Simulation summary

Formula, Space group, Method, Result
Na2NdYSe4, #10, r²SCAN+rVV10 shifted to the HSE06 gap, refractive index at 589 nm (perpendicular to the ab plane) 2.43; refractive index at 589 nm (along b) 2.61; refractive index at 589 nm (along a) 2.61
Na4RhPu3S8, #166, r²SCAN shifted to the HSE06 gap, refractive index at 589 nm (across c) 2.12; refractive index at 589 nm (along c) 2.42
MnNbO4, C2/m, r²SCAN+U shifted to the HSE06 gap, refractive index at 589 nm (nearly perpendicular to the ab plane) 2.13; refractive index at 589 nm (at 4° from a) 2.23; refractive index at 589 nm (along b) 2.47
C28H32O4S2, #2, r²SCAN+rVV10 shifted to the HSE06 gap, refractive index at 589 nm (at 13° from a) 1.63; refractive index at 589 nm (at 12° from b) 1.99; refractive index at 589 nm (at 22° from c) 2.16
YAgHfS4, #74, r²SCAN shifted to the HSE06 gap, refractive index at 589 nm (along a) 2.88; refractive index at 589 nm (along b) 2.89; refractive index at 589 nm (along c) 2.87
C12H6O4S2, P21/c, r²SCAN+rVV10 shifted to the HSE06 gap, refractive index at 589 nm (at 46° from a) 2.00; refractive index at 589 nm (along b) 2.06; refractive index at 589 nm (at 25° from c) 2.19
Fr3Al2H9, #194, r²SCAN shifted to the HSE06 gap, refractive index at 589 nm (across c) 1.79; refractive index at 589 nm (along c) 1.82
Ac2NBr3, #72, r²SCAN+rVV10 shifted to the HSE06 gap, refractive index at 589 nm (along a) 2.12; refractive index at 589 nm (along b) 2.11; refractive index at 589 nm (along c) 2.15
MgGaAlSe4, #82, r²SCAN+rVV10 shifted to the HSE06 gap, refractive index at 589 nm (across c) 2.48; refractive index at 589 nm (along c) 2.49
CsLi3Cl4, #63, r²SCAN shifted to the HSE06 gap, refractive index at 589 nm (along a) 1.67; refractive index at 589 nm (along b) 1.66; refractive index at 589 nm (along c) 1.67
NaLiZn2Cl6, #15, r²SCAN+rVV10 shifted to the HSE06 gap, refractive index at 589 nm (at 23° from a) 1.72; refractive index at 589 nm (along b) 1.73; refractive index at 589 nm (at 33° from c) 1.73
Sc11Sb3O24, #1, r²SCAN shifted to the HSE06 gap, refractive index at 589 nm (at 29° from c) 2.03; refractive index at 589 nm (at 31° from a) 2.05; refractive index at 589 nm (at 45° from b) 2.06